[r²SCAN] PaPuO₄ (R3̄m, rhombohedral): minimum protactinium–oxygen bond distance d_min = 2.19 angstrom, minimum plutonium–oxygen bond distance d_min = 2.43 angstrom
[r2SCAN+rVV10] Cs₂PtI₄Br₂ (I4/mmm, tetragonal): minimum platinum–bromine bond distance d_min = 2.50 angstrom, minimum platinum–iodine bond distance d_min = 2.69 angstrom, minimum cesium–bromine bond distance d_min = 3.93 angstrom